Task: estimate the GGA-PBE result for Ga$_2$ScLaO$_6$ in P4/mmm.
Answer: lowest zone-center optical phonon frequency (negative if imaginary) -275.5 cm-1, average electronic part of the relative permittivity 6.077, long-wavelength index of refraction (isotropic average) 2.465 and extraordinary minus ordinary refractive index -0.043

Q: What does GFN1-xTB (tight binding) give for alpha-Ga2O3 in R-3c (-1% uniaxial strain along [0001])?
A: The strain energy is 0.603 meV per atom and the axial stress under uniaxial loading (tensile positive) is -1.859 GPa.